Relaxed structures from a DFT study of these cases:
- bis(ethylcyclopentadienyl)ruthenium adsorbed on a full inhibitor layer of p-toluidine (bound by toluidine → C7H8N* + ½ H2; 5.6 per nm²) on bare TiN(100)
- the reaction Ru(EtCp)2 → C14H17Ru* + H* (by C-H scission, on the surface's metal atoms; Ru(EtCp)2 = bis(ethylcyclopentadienyl)ruthenium) at a full inhibitor layer of p-toluidine (bound by toluidine → C7H8N* + ½ H2; 5.6 per nm²) on bare TiN(100)
- the reaction [C7H8N]* + Ru(EtCp)2 → EtCp* + [C7H8N]Ru(EtCp) (Ru(EtCp)2 = bis(ethylcyclopentadienyl)ruthenium) at a full inhibitor layer of p-toluidine (bound by toluidine → C7H8N* + ½ H2; 5.6 per nm²) on bare TiN(100)
- bis(ethylcyclopentadienyl)ruthenium adsorbed on a full inhibitor layer of p-toluidine (bound by toluidine → C7H8N* + ½ H2; 5.6 per nm²), less one molecule per cell, on bare TiN(100)
- the reaction Ru(EtCp)2 → C14H17Ru* + H* (by C-H scission, on the surface's metal atoms; Ru(EtCp)2 = bis(ethylcyclopentadienyl)ruthenium) at a full inhibitor layer of p-toluidine (bound by toluidine → C7H8N* + ½ H2; 5.6 per nm²), less one molecule per cell, on bare TiN(100)
- the reaction [C7H8N]* + Ru(EtCp)2 → EtCp* + [C7H8N]Ru(EtCp) (Ru(EtCp)2 = bis(ethylcyclopentadienyl)ruthenium) at a full inhibitor layer of p-toluidine (bound by toluidine → C7H8N* + ½ H2; 5.6 per nm²), less one molecule per cell, on bare TiN(100)

They can include metastable forms and reference structures, such as a clean host or a free molecule. Learned potentials proposed many of the starting structures, and made any amorphous part.

A slab (C84H98N90RuTi80), relaxed in r2SCAN+rVV10 with the first 80 atoms held:
353
Lattice="13.3585 0 0 0 13.3585 0 0 0 35" pbc="T T F"
N 0 0 6
N 6.679 0 6
Ti 4.676 0.668 6
Ti 11.355 0.668 6
N 2.672 1.336 6
N 9.351 1.336 6
Ti 0.668 2.004 6
Ti 7.347 2.004 6
N 5.343 2.672 6
N 12.023 2.672 6
Ti 3.34 3.34 6
Ti 10.019 3.34 6
N 1.336 4.008 6
N 8.015 4.008 6
Ti 6.011 4.676 6
Ti 12.691 4.676 6
N 4.008 5.343 6
N 10.687 5.343 6
Ti 2.004 6.011 6
Ti 8.683 6.011 6
N 0 6.679 6
N 6.679 6.679 6
Ti 4.676 7.347 6
Ti 11.355 7.347 6
N 2.672 8.015 6
N 9.351 8.015 6
Ti 0.668 8.683 6
Ti 7.347 8.683 6
N 5.343 9.351 6
N 12.023 9.351 6
Ti 3.34 10.019 6
Ti 10.019 10.019 6
N 1.336 10.687 6
N 8.015 10.687 6
Ti 6.011 11.355 6
Ti 12.691 11.355 6
N 4.008 12.023 6
N 10.687 12.023 6
Ti 2.004 12.691 6
Ti 8.683 12.691 6
Ti 0 0 8.112
Ti 6.679 0 8.112
N 4.676 0.668 8.112
N 11.355 0.668 8.112
Ti 2.672 1.336 8.112
Ti 9.351 1.336 8.112
N 0.668 2.004 8.112
N 7.347 2.004 8.112
Ti 5.343 2.672 8.112
Ti 12.023 2.672 8.112
N 3.34 3.34 8.112
N 10.019 3.34 8.112
Ti 1.336 4.008 8.112
Ti 8.015 4.008 8.112
N 6.011 4.676 8.112
N 12.691 4.676 8.112
Ti 4.008 5.343 8.112
Ti 10.687 5.343 8.112
N 2.004 6.011 8.112
N 8.683 6.011 8.112
Ti 0 6.679 8.112
Ti 6.679 6.679 8.112
N 4.676 7.347 8.112
N 11.355 7.347 8.112
Ti 2.672 8.015 8.112
Ti 9.351 8.015 8.112
N 0.668 8.683 8.112
N 7.347 8.683 8.112
Ti 5.343 9.351 8.112
Ti 12.023 9.351 8.112
N 3.34 10.019 8.112
N 10.019 10.019 8.112
Ti 1.336 10.687 8.112
Ti 8.015 10.687 8.112
N 6.011 11.355 8.112
N 12.691 11.355 8.112
Ti 4.008 12.023 8.112
Ti 10.687 12.023 8.112
N 2.004 12.691 8.112
N 8.683 12.691 8.112
N -0.001 0 10.236
Ti 4.685 0.665 10.237
Ti 11.351 0.658 10.238
N 9.351 1.337 10.237
Ti 0.66 2.007 10.227
Ti 7.35 2.013 10.228
N 5.343 2.672 10.237
Ti 3.336 3.33 10.237
Ti 10.028 3.336 10.237
N 1.336 4.008 10.236
Ti 6.003 4.679 10.227
Ti 12.693 4.683 10.226
N 10.686 5.344 10.236
Ti 2.014 6.008 10.236
Ti 8.679 6.001 10.238
N 6.679 6.68 10.237
Ti 4.678 7.356 10.227
Ti 11.346 7.351 10.226
N 2.671 8.016 10.236
Ti 0.665 8.674 10.237
Ti 7.357 8.68 10.237
N 12.023 9.352 10.236
Ti 3.331 10.023 10.227
Ti 10.021 10.028 10.227
N 8.014 10.688 10.237
Ti 6.008 11.345 10.238
Ti 12.7 11.351 10.237
N 4.008 12.024 10.237
Ti 2.006 12.699 10.227
Ti 8.675 12.694 10.227
N 6.677 -0.001 10.255
N 2.674 1.337 10.255
N 12.02 2.67 10.255
N 8.017 4.009 10.255
N 4.006 5.343 10.255
N 0.002 6.68 10.254
N 9.348 8.014 10.255
N 5.345 9.352 10.255
N 1.334 10.686 10.255
N 10.689 12.024 10.255
Ti 9.36 1.337 12.228
Ti 5.336 2.667 12.227
Ti 1.345 4.008 12.226
Ti 10.68 5.338 12.226
Ti 6.688 6.681 12.227
Ti 2.665 8.01 12.226
Ti 12.032 9.352 12.226
Ti 8.008 10.682 12.227
Ti 4.016 12.024 12.227
Ti 13.351 13.353 12.227
N 11.348 0.649 12.347
N 4.693 0.663 12.347
N 0.656 2.011 12.297
N 7.348 2.019 12.298
N 3.333 3.322 12.347
N 10.037 3.334 12.347
N 5.999 4.683 12.298
N 12.691 4.688 12.294
N 2.024 6.006 12.345
N 8.676 5.993 12.348
N 4.676 7.362 12.298
N 11.343 7.355 12.297
N 0.662 8.665 12.346
N 7.365 8.678 12.348
N 3.327 10.027 12.298
N 10.02 10.033 12.297
N 6.004 11.337 12.347
N 12.709 11.349 12.347
N 2.005 12.705 12.298
N 8.671 12.698 12.299
Ti 13.334 6.68 12.544
Ti 6.691 0.023 12.555
Ti 2.645 1.338 12.555
Ti 12.037 2.696 12.554
Ti 7.989 4.01 12.557
Ti 4.021 5.367 12.555
Ti 9.365 8.039 12.553
Ti 5.317 9.354 12.556
Ti 1.35 10.71 12.557
Ti 10.66 12.022 12.556
N 6.947 0.054 14.496
N 2.463 1.149 14.496
N 12.296 2.73 14.495
N 7.807 3.822 14.499
N 4.281 5.398 14.497
N 13.157 6.48 14.483
N 9.625 8.07 14.495
N 5.137 9.165 14.498
N 1.608 10.743 14.498
N 10.48 11.827 14.497
H 2.502 0.159 14.738
H 10.145 1.147 14.667
H 5.002 1.933 14.704
H 13.06 2.102 14.739
H 7.846 2.833 14.741
H 2.133 3.831 14.705
H 10.353 4.611 14.697
H 5.048 4.772 14.739
H 13.198 5.491 14.727
H 7.475 6.505 14.707
H 2.336 7.274 14.704
H 10.393 7.445 14.737
H 5.179 8.176 14.739
H 12.822 9.161 14.678
H 7.679 9.945 14.704
H 2.375 10.117 14.742
H 10.524 10.84 14.747
H 4.797 11.847 14.709
H 13.022 12.62 14.699
H 7.715 12.789 14.738
C 10.064 0.603 15.606
C 6.496 0.677 15.638
C 5.492 1.656 15.635
C 2.233 1.882 15.639
C 2.056 3.273 15.636
C 11.845 3.357 15.636
C 10.843 4.337 15.629
C 7.577 4.556 15.642
C 7.4 5.947 15.638
C 3.831 6.022 15.64
C 2.826 7 15.636
C 12.928 7.217 15.622
C 12.747 8.608 15.611
C 9.177 8.695 15.638
C 8.171 9.672 15.635
C 4.907 9.898 15.642
C 4.725 11.288 15.64
C 1.156 11.368 15.64
C 0.152 12.347 15.632
C 10.246 12.573 15.631
H 9.73 2.382 16.731
H 12.292 0.309 16.78
C 9.877 1.313 16.781
C 5.046 2.216 16.823
H 4.279 2.976 16.789
C 1.874 3.965 16.823
C 10.397 4.901 16.815
H 1.731 5.036 16.79
H 9.63 5.66 16.779
C 7.221 6.641 16.826
C 2.38 7.562 16.823
H 7.077 7.711 16.791
H 1.613 8.321 16.788
C 12.564 9.305 16.795
C 7.726 10.232 16.822
H 12.414 10.374 16.759
H 6.956 10.989 16.789
C 4.543 11.979 16.828
C 13.06 12.908 16.818
H 4.394 13.049 16.795
H 2.335 0.166 16.914
C 7.028 0.312 16.886
C 2.202 1.237 16.886
H 13.146 2.237 16.917
H 7.676 2.841 16.92
C 12.373 2.992 16.886
C 7.546 3.913 16.89
H 5.139 4.908 16.919
H 13.035 5.505 16.902
C 4.363 5.658 16.889
C 12.901 6.576 16.871
H 10.489 7.583 16.913
H 5.017 8.18 16.916
C 9.712 8.333 16.885
C 4.88 9.252 16.889
H 2.462 10.256 16.923
H 10.359 10.877 16.935
C 1.685 11.006 16.89
C 10.219 11.947 16.89
H 7.805 12.921 16.914
C 9.873 0.692 18.03
C 12.726 7.284 18.043
C 12.563 8.666 18.035
C 6.569 0.873 18.062
C 5.561 1.833 18.062
C 2.024 1.94 18.062
C 1.865 3.323 18.062
C 11.916 3.557 18.06
C 10.912 4.521 18.056
C 7.372 4.617 18.066
C 7.215 6 18.065
C 3.905 6.222 18.064
C 2.896 7.181 18.063
C 9.255 8.896 18.061
C 8.244 9.852 18.061
C 4.704 9.954 18.065
C 4.54 11.336 18.067
C 1.224 11.572 18.063
C 0.213 12.53 18.06
C 10.04 12.668 18.055
H 7.017 0.566 19.001
H 1.995 1.396 19.001
H 12.358 3.246 19.001
H 7.346 4.074 19.005
H 4.353 5.916 19.004
H 12.704 6.746 18.986
H 9.706 8.592 19
H 4.683 9.41 19.004
H 1.672 11.269 19.005
H 10.026 12.144 19.006
H 9.149 2.418 19.074
H 12.753 0.819 19.168
H 4.765 3.485 19.178
H 1.018 4.951 19.177
H 10.144 6.191 19.166
H 6.37 7.628 19.182
H 2.105 8.839 19.176
H 11.699 10.283 19.155
H 7.448 11.503 19.18
H 3.691 12.962 19.184
C 9.662 1.48 19.286
C 5.074 2.45 19.337
C 1.661 4.083 19.336
C 10.43 5.149 19.328
C 7.017 6.762 19.339
C 2.411 7.803 19.337
C 12.362 9.429 19.304
C 7.76 10.468 19.337
C 4.335 12.094 19.342
C 13.079 13.148 19.332
H 4.206 1.917 19.738
H 2.607 4.458 19.739
H 9.549 4.636 19.725
H 7.964 7.142 19.735
H 1.542 7.275 19.742
H 13.305 9.826 19.691
H 6.898 9.932 19.747
H 5.281 12.469 19.747
H 12.223 12.606 19.747
H 10.612 1.728 19.772
H 9.077 0.915 20.014
H 5.851 2.432 20.105
H 1.208 3.45 20.103
H 11.203 5.116 20.1
H 6.571 6.13 20.111
H 3.19 7.785 20.103
H 11.938 8.788 20.081
H 8.545 10.453 20.096
H 3.881 11.46 20.109
H 0.499 13.149 20.099
H 10.648 10.289 21.456
H 0.543 11.012 21.638
H 8.907 12.355 21.554
C 10.839 11.264 21.878
C 9.92 12.358 21.927
H 8.45 9.584 22.487
C 12.074 11.677 22.477
C 10.583 0.098 22.552
H 13.054 9.802 22.577
C 13.326 10.862 22.561
H 10.162 1.076 22.727
H 7.803 7.981 22.875
C 11.906 13.039 22.888
C 8.05 8.96 23.289
H 12.654 0.291 23.369
H 7.12 9.417 23.632
H 1.208 12.225 23.711
H 1.719 10.543 23.798
C 0.847 11.196 23.759
Ru 10.463 11.784 23.95
H 9.949 8.301 24.073
C 9.06 8.834 24.423
H 0.286 11.084 24.689
H 7.69 11.457 24.813
C 9.494 10.141 25.009
H 8.631 8.216 25.222
C 8.705 11.327 25.156
C 10.768 10.407 25.608
H 11.584 9.703 25.674
C 9.487 12.313 25.831
C 10.765 11.744 26.112
H 9.164 13.309 26.09
H 11.579 12.234 26.622

A slab (C84H98N90RuTi80), relaxed in r2SCAN+rVV10 with the first 80 atoms held:
353
Lattice="13.3585 0 0 0 13.3585 0 0 0 35" pbc="T T F"
N 0 0 6
N 6.679 0 6
Ti 4.676 0.668 6
Ti 11.355 0.668 6
N 2.672 1.336 6
N 9.351 1.336 6
Ti 0.668 2.004 6
Ti 7.347 2.004 6
N 5.343 2.672 6
N 12.023 2.672 6
Ti 3.34 3.34 6
Ti 10.019 3.34 6
N 1.336 4.008 6
N 8.015 4.008 6
Ti 6.011 4.676 6
Ti 12.691 4.676 6
N 4.008 5.343 6
N 10.687 5.343 6
Ti 2.004 6.011 6
Ti 8.683 6.011 6
N 0 6.679 6
N 6.679 6.679 6
Ti 4.676 7.347 6
Ti 11.355 7.347 6
N 2.672 8.015 6
N 9.351 8.015 6
Ti 0.668 8.683 6
Ti 7.347 8.683 6
N 5.343 9.351 6
N 12.023 9.351 6
Ti 3.34 10.019 6
Ti 10.019 10.019 6
N 1.336 10.687 6
N 8.015 10.687 6
Ti 6.011 11.355 6
Ti 12.691 11.355 6
N 4.008 12.023 6
N 10.687 12.023 6
Ti 2.004 12.691 6
Ti 8.683 12.691 6
Ti 0 0 8.112
Ti 6.679 0 8.112
N 4.676 0.668 8.112
N 11.355 0.668 8.112
Ti 2.672 1.336 8.112
Ti 9.351 1.336 8.112
N 0.668 2.004 8.112
N 7.347 2.004 8.112
Ti 5.343 2.672 8.112
Ti 12.023 2.672 8.112
N 3.34 3.34 8.112
N 10.019 3.34 8.112
Ti 1.336 4.008 8.112
Ti 8.015 4.008 8.112
N 6.011 4.676 8.112
N 12.691 4.676 8.112
Ti 4.008 5.343 8.112
Ti 10.687 5.343 8.112
N 2.004 6.011 8.112
N 8.683 6.011 8.112
Ti 0 6.679 8.112
Ti 6.679 6.679 8.112
N 4.676 7.347 8.112
N 11.355 7.347 8.112
Ti 2.672 8.015 8.112
Ti 9.351 8.015 8.112
N 0.668 8.683 8.112
N 7.347 8.683 8.112
Ti 5.343 9.351 8.112
Ti 12.023 9.351 8.112
N 3.34 10.019 8.112
N 10.019 10.019 8.112
Ti 1.336 10.687 8.112
Ti 8.015 10.687 8.112
N 6.011 11.355 8.112
N 12.691 11.355 8.112
Ti 4.008 12.023 8.112
Ti 10.687 12.023 8.112
N 2.004 12.691 8.112
N 8.683 12.691 8.112
N 0 0 10.237
Ti 4.686 0.664 10.238
Ti 11.352 0.658 10.238
N 9.351 1.336 10.236
Ti 0.659 2.007 10.227
Ti 7.35 2.012 10.227
N 5.343 2.672 10.237
Ti 3.336 3.329 10.238
Ti 10.03 3.335 10.237
N 1.336 4.008 10.237
Ti 6.002 4.679 10.227
Ti 12.694 4.684 10.227
N 10.686 5.343 10.236
Ti 2.014 6.007 10.237
Ti 8.68 6.001 10.238
N 6.679 6.68 10.237
Ti 4.678 7.356 10.227
Ti 11.347 7.35 10.227
N 2.671 8.015 10.237
Ti 0.665 8.673 10.238
Ti 7.357 8.679 10.238
N 12.023 9.352 10.237
Ti 3.331 10.022 10.227
Ti 10.022 10.027 10.227
N 8.015 10.687 10.236
Ti 6.008 11.344 10.238
Ti 12.701 11.351 10.238
N 4.008 12.023 10.237
Ti 2.007 12.699 10.228
Ti 8.674 12.694 10.227
N 2.674 1.337 10.255
N 12.021 2.67 10.254
N 8.017 4.008 10.255
N 4.005 5.342 10.255
N 0.002 6.68 10.255
N 9.349 8.014 10.255
N 5.346 9.352 10.255
N 1.334 10.685 10.255
N 10.689 12.023 10.255
N 6.677 13.357 10.255
Ti 9.36 1.336 12.227
Ti 5.338 2.665 12.227
Ti 1.345 4.008 12.227
Ti 10.681 5.337 12.226
Ti 6.688 6.679 12.227
Ti 2.666 8.009 12.227
Ti 12.031 9.351 12.227
Ti 8.01 10.68 12.227
Ti 4.016 12.023 12.227
Ti 13.353 13.353 12.227
N 11.349 0.649 12.348
N 4.695 0.662 12.349
N 0.657 2.01 12.298
N 7.349 2.016 12.296
N 3.333 3.32 12.349
N 10.039 3.333 12.348
N 6 4.682 12.298
N 12.692 4.688 12.297
N 2.023 6.005 12.348
N 8.677 5.991 12.348
N 4.677 7.36 12.297
N 11.344 7.353 12.297
N 0.662 8.664 12.349
N 7.367 8.676 12.348
N 3.328 10.026 12.298
N 10.02 10.032 12.297
N 6.005 11.335 12.349
N 12.71 11.349 12.348
N 2.005 12.704 12.298
N 8.671 12.697 12.297
Ti 6.693 0.022 12.556
Ti 2.647 1.338 12.556
Ti 12.036 2.694 12.556
Ti 7.99 4.008 12.551
Ti 4.02 5.366 12.555
Ti 13.334 6.68 12.552
Ti 9.365 8.036 12.552
Ti 5.318 9.353 12.553
Ti 1.349 10.709 12.556
Ti 10.662 12.025 12.552
N 6.957 0.048 14.497
N 2.466 1.144 14.497
N 12.3 2.724 14.497
N 7.81 3.807 14.491
N 4.283 5.393 14.496
N 13.154 6.481 14.493
N 9.633 8.061 14.493
N 5.136 9.158 14.494
N 1.609 10.739 14.498
N 10.482 11.835 14.492
H 2.503 0.153 14.733
H 10.149 1.16 14.709
H 5.009 1.919 14.721
H 13.07 2.1 14.736
H 7.847 2.817 14.73
H 2.136 3.825 14.718
H 10.352 4.596 14.71
H 5.053 4.77 14.732
H 13.191 5.491 14.731
H 7.483 6.488 14.699
H 2.334 7.265 14.721
H 10.402 7.438 14.732
H 5.175 8.167 14.73
H 12.824 9.162 14.704
H 7.683 9.929 14.697
H 2.378 10.113 14.736
H 10.519 10.846 14.732
H 4.804 11.839 14.717
H 13.024 12.615 14.716
H 7.728 12.783 14.732
C 10.078 0.599 15.639
C 6.509 0.663 15.645
C 5.502 1.639 15.65
C 2.242 1.872 15.644
C 2.065 3.263 15.648
C 11.851 3.345 15.642
C 10.844 4.321 15.641
C 7.584 4.54 15.634
C 7.408 5.931 15.631
C 3.834 6.009 15.644
C 2.827 6.985 15.649
C 12.929 7.213 15.637
C 12.752 8.604 15.635
C 9.183 8.684 15.635
C 8.174 9.659 15.629
C 4.907 9.885 15.64
C 4.73 11.276 15.645
C 1.161 11.357 15.644
C 0.156 12.335 15.646
C 10.256 12.567 15.637
H 12.306 0.295 16.806
C 9.901 1.288 16.83
C 5.061 2.194 16.842
H 9.755 2.358 16.8
H 4.293 2.952 16.815
C 1.887 3.949 16.839
C 10.4 4.879 16.83
H 1.74 5.019 16.812
H 9.631 5.637 16.798
C 7.228 6.623 16.818
C 2.387 7.539 16.842
H 7.084 7.693 16.786
H 1.618 8.297 16.815
C 12.573 9.294 16.824
C 7.726 10.218 16.815
H 12.427 10.364 16.794
H 6.953 10.973 16.781
C 4.553 11.962 16.838
C 13.073 12.893 16.836
H 4.412 13.032 16.812
H 2.35 0.149 16.91
C 7.047 0.294 16.889
C 2.216 1.221 16.888
H 13.164 2.23 16.915
H 7.689 2.822 16.909
C 12.386 2.98 16.888
C 7.555 3.894 16.881
H 5.15 4.889 16.908
H 13.036 5.494 16.91
C 4.373 5.639 16.887
C 12.902 6.566 16.884
H 10.495 7.574 16.912
H 5.012 8.161 16.905
C 9.718 8.323 16.883
C 4.878 9.232 16.884
H 2.47 10.234 16.913
H 10.363 10.845 16.906
C 1.695 10.987 16.889
C 10.229 11.917 16.881
H 7.826 12.903 16.91
C 9.9 0.642 18.067
C 6.595 0.851 18.069
C 5.584 1.808 18.077
C 2.043 1.918 18.068
C 1.884 3.301 18.075
C 11.931 3.542 18.065
C 10.92 4.499 18.068
C 7.382 4.597 18.057
C 7.224 5.979 18.056
C 3.922 6.196 18.068
C 2.911 7.153 18.077
C 12.73 7.267 18.061
C 12.572 8.65 18.062
C 9.259 8.888 18.057
C 8.244 9.84 18.055
C 4.7 9.928 18.063
C 4.547 11.312 18.072
C 1.242 11.547 18.068
C 0.234 12.508 18.073
C 10.057 12.618 18.059
H 7.05 0.543 19.005
H 2.021 1.37 19.004
H 12.383 3.236 19.004
H 7.358 4.054 18.997
H 4.376 5.886 19.004
H 12.707 6.722 19
H 9.708 8.589 19
H 4.671 9.378 18.999
H 1.692 11.237 19.006
H 10.032 12.073 18.996
H 11.831 10.339 19.148
H 12.823 0.811 19.194
H 9.038 2.248 19.202
H 4.799 3.459 19.202
H 1.047 4.928 19.198
H 10.145 6.159 19.186
H 6.387 7.612 19.173
H 2.149 8.812 19.207
H 7.685 11.547 19.229
H 3.734 12.947 19.203
C 9.705 1.395 19.347
C 10.435 5.118 19.343
C 7.031 6.743 19.329
C 12.381 9.415 19.334
C 7.754 10.459 19.325
C 13.114 13.129 19.35
C 5.103 2.422 19.356
C 1.685 4.055 19.354
C 2.43 7.767 19.356
C 4.359 12.065 19.353
H 6.749 10.109 19.58
H 10.651 1.792 19.728
H 9.555 4.598 19.736
H 7.982 7.12 19.717
H 1.545 7.252 19.744
H 4.233 1.892 19.756
H 2.634 4.423 19.757
H 13.34 9.701 19.778
H 5.316 12.415 19.756
H 12.237 12.613 19.753
H 9.29 0.751 20.126
H 5.881 2.397 20.122
H 1.229 3.422 20.118
H 11.206 5.083 20.116
H 6.589 6.116 20.108
H 3.201 7.72 20.129
H 11.839 8.829 20.082
H 3.896 11.435 20.117
H 0.532 13.095 20.118
H 8.413 10.221 20.163
H 10.577 11.145 20.828
H 6.908 8.626 21.348
H 9.401 7.807 21.604
H 8.181 12.108 21.644
C 10.327 11.48 21.823
H 12.812 10.352 22.101
H 4.894 9.828 22.166
C 9.059 11.978 22.258
C 6.697 8.654 22.418
H 6.349 10.785 22.496
H 6.142 7.734 22.642
C 9.241 8.124 22.625
H 13.25 11.985 22.556
C 5.823 9.86 22.739
C 12.678 11.106 22.882
C 11.229 11.478 22.937
C 7.999 8.606 23.156
Ru 9.541 10.156 23.346
H 11.244 7.803 23.581
C 10.216 8.118 23.671
C 9.165 12.277 23.651
H 5.56 9.895 23.797
H 0.926 10.292 24.087
C 10.499 11.971 24.067
C 13.244 10.599 24.202
H 8.377 12.663 24.28
C 8.221 8.904 24.54
H 12.667 9.744 24.561
C 9.582 8.602 24.858
H 13.21 11.371 24.972
H 10.885 12.083 25.069
H 7.486 9.29 25.229
H 10.05 8.722 25.824
